r2SCAN meta-GGA gives Al$_{2}$Pt$_{2}$HfMg (space group P-3m1) a reflectivity (450 nm) of 45 %, a reflectivity (550 nm) of 50 %, a reflectivity (633 nm) of 49 % and a reflectivity (650 nm) of 49 %.
r2SCAN meta-GGA gives Y3Cu2Al (space group P4/mmm) a reflectivity (450 nm) of 44 %, a reflectivity (550 nm) of 49 %, a reflectivity (633 nm) of 54 % and a reflectivity (650 nm) of 52 %.
r2SCAN meta-GGA gives GaNiSi (space group F-43m) a reflectivity (450 nm) of 54 %, a reflectivity (550 nm) of 32 %, a reflectivity (633 nm) of 32 % and a reflectivity (650 nm) of 35 %.
r2SCAN meta-GGA gives CuSc$_{2}$Sb$_{4}$ (space group P-4m2) a reflectivity (450 nm) of 54 %, a reflectivity (550 nm) of 52 %, a reflectivity (633 nm) of 53 % and a reflectivity (650 nm) of 54 %.
r2SCAN meta-GGA predicts that InTh$_{2}$ (space group I4/mcm) has a reflectivity (450 nm) of 69 %, a reflectivity (550 nm) of 70 %, a reflectivity (633 nm) of 68 % and a reflectivity (650 nm) of 68 %.
r2SCAN meta-GGA gives In$_{12}$Ag$_{6}$Ba (space group R-3m) a reflectivity (450 nm) of 79 %, a reflectivity (550 nm) of 81 %, a reflectivity (633 nm) of 83 % and a reflectivity (650 nm) of 83 %.
r2SCAN meta-GGA gives La3RhIr2Sn3 (space group P-62m) a reflectivity (450 nm) of 49 %, a reflectivity (550 nm) of 49 %, a reflectivity (633 nm) of 51 % and a reflectivity (650 nm) of 52 %.
r2SCAN meta-GGA gives TaTiN (space group P3m1) a reflectivity (450 nm) of 49 %, a reflectivity (550 nm) of 52 %, a reflectivity (633 nm) of 51 % and a reflectivity (650 nm) of 51 %.